Calculated properties

crystal; space group; system; method; remark; result; observed
ordered Ta₀.₅Nb₀.₅C; P4/mmm; at a pressure of 10 GPa; PBEsol; -; average volume per atom 11 Å³ per atom; -
ordered HfSe₁.₅S₀.₅; -; atomically thin sheet, uniaxial ε = +0.8% along the shortest lattice translation; PBE0@PBE; -; E_vac − E_CBM 4.4 eV; -
KRbMn₂F₆; Fm-3m; +2.25% (001) biaxial strain; PBE; -; magnetization M 0.0 μ_B/atom; -
TiWAl; P-6m2; at 5 GPa; PBEsol; -; "length of lattice vector a 4.453 Å; c lattice constant 2.640 Å; density 9.475 g/cc; average distance from each atom to its closest neighbor 2.594 Å; minimum first-shell coordination distance d_min of Ti 2.571 Å; longest Ti–neighbour distance in the first coordination sphere 2.890 Å"; -
Al₂CS; R3m; -3.6% (0001) biaxial strain; PBEsol; -; average volume per atom 15 Å³ per atom; -
fluorite CdF₂; -; at a pressure of 12 GPa; rSCAN; -; hole effective mass (harmonic mean over directions) 2.777 mₑ; -
V₆Ni₇Si₂; Fd-3m; -; PBE; -; ΔH_f -0.2 eV atom⁻¹; -
wurtzite InSb; -; -; PBE+D3(BJ); -; incompressibility 42 GPa; InSb (zincblende, F-43m): bulk modulus = 47.4 GPa
Li₄NbO₄; I4/m; +2% (001) biaxial strain; PBEsol; -; "electronic density of states near the Fermi level (within about 0.2 eV) 0.029 states/eV per atom; total energy per atom referenced to zero strain 3.236 meV per atom; mean in-plane normal stress in the tension-positive convention 2.845 GPa"; -
Ta2MoCo9; R-3m; -; PET-OMat-S (machine-learned potential); without LO-TO splitting; highest optical phonon frequency at Γ 286 cm^-1; -
Ta₃Co₈Al; R3m; at a pressure of 15 GPa; PW91; -; electronic density of states near the Fermi level (within about 0.4 eV) 1.266 states/eV per atom; -
GeSe2; -; sheet; PBEsol; -; ΔH_f -0.1 eV atom⁻¹; -
MgGeO₂; P4/nmm; -; rev-vdW-DF2; -; average volume per atom 15 Å³ per atom; -
ordered Al₀.₅Ga₀.₅P; P3m1; -; PBEsol; -; static dielectric constant ε_0 12; -
defect chalcopyrite ZnGa₂S₄; -; -2% (001) biaxial strain; PBE; -; average volume per atom 21 Å³ per atom; -
Ga2AlN3; P3m1; +4.5% biaxial strain in the (0001) plane, other dimensions held; MACE-MPA-0+D3(BJ) (machine-learned potential); -; softest optical mode frequency at q = 0 (negative if unstable) 119.2 cm^-1; -
α′-Ag₃In; Pm-3m; uniaxial strain ε = +1% along [001]; PBE; doubtful: the k-mesh, or the interpolation on it, may be too coarse; "total energy per atom referenced to zero strain -0.475 meV per atom; uniaxial stress (tension positive) -0.497 GPa"; -
Ga₃AlN₃P; P3m1; +3% shear deformation between [11-20] and [1-100]; PET-MAD-S 1.6 (machine-learned potential); -; "total energy per atom referenced to zero strain 2.766 meV per atom; shear stress component 2.276 GPa"; -
tetradymite-type Sb2SeTe2; R-3m; -; PBE+D3(BJ); -; ΔH_f -0.2 eV atom⁻¹; -
AgCu; P4/mmm; uniaxial strain ε = -1.5% along [001]; MS2; -; average volume per atom 14 Å³ per atom; -
Nb₂O₅; Pbam; -; HSE06@PBE; -; computed band gap 4.4 eV; Nb2O5 (amorphous): band gap = 3.4 eV
CaSnCl4; P4/nmm; -; rev-vdW-DF2; -; average volume per atom 26 Å³ per atom; -
ordered Zr₀.₂₅Hf₀.₇₅O₂; Immm; -; LAK; -; m_e* 0.90 mₑ; -
FeCoB; Cm; uniaxial strain ε = -0.8% along [010]; PET-OMat-S (machine-learned potential); -; average volume per atom 9 Å³ per atom; -